First-principles data

formula	case	functional	remark	core-level Si 2p binding-energy shift (relative to the same atom without the defect) [eV]
Si₄O₅N₂ on (001) silicon	Si atom (bonded to 3 Si at 2.36 to 2.41 Å; 2.3 Å from the defect's centre; 3.2 Å into the Si from the interface) at a Si vacancy (charge 0; 1.8 Å into the Si from the interface) in a stack	HSE06 ΔSCF	atoms' shifts narrowly missed their lab check; one small model of the interface; atoms move off their sites; the frozen core made Si's shifts 12% too large in test molecules	-1.39